At the GGA-PBE level, ordered In0.5Al0.5P0.5Sb0.5 [Pmm2] (at a pressure of 1.5 GPa) shows an electronic density of states near the Fermi level (within about 0.2 eV) of 0.362 states/eV per atom and a ⟨v_F⟩ of 9.474 10⁵ m/s.